CaLaPd6 [P4/mmm, no. 123] by BEEF-vdW -> ΔEf -0.7 eV per atom